According to r2SCAN+rVV10//rev-vdW-DF2, NH2 adsorbed on the Ru(10-15) surface with 1.8 preadsorbed EtCp ligands per nm² (slab cell with a surface area of 1.69 nm²) (remark: the same calculation in rev-vdW-DF2 missed its lab check on clean surfaces) has a formation energy (reference species: NH3(g), H2(g)) of -1.23 eV.

According to HISS, In_i near the a-Al2O3/a-InGa3Zn2O8 interface (3.8 Å into the amorphous InGa3Zn2O8 from interface 1, bonded to 5 O at charge +3, Fermi level at the VBM of amorphous InGa3Zn2O8, against tetragonal In) (remark: one site in one model; includes a wider rearrangement of the stack; the defect moves or rebonds away from this site; not converged with the cell's size; a hybrid's energy for a metal is a doubtful reference; not checked against measurements) has a formation energy for a defect charge of +3 of -9.01 eV.

According to HISS, Zn on Hf's site near the interface of amorphous HfO2 on amorphous InGaZnO4 (0.5 Å into the amorphous HfO2 from interface 2, at a site bonded to 8 O, Fermi level at the VBM of amorphous InGaZnO4, against hcp Zn and hcp Hf) (remark: one site in one model; not converged with the cell's size; a hybrid's energy for a metal is a doubtful reference; not checked against measurements) has a formation energy for a defect charge of 0 of 9.89 eV.

At the rev-vdW-DF2 level, Si(CH3)2 on Al/Cu-terminated θ-CuAl2(101) (remark: this method missed its lab check) shows a formation energy taking CH4(g), SiH4(g) and H2(g) as reference states of 0.26 eV.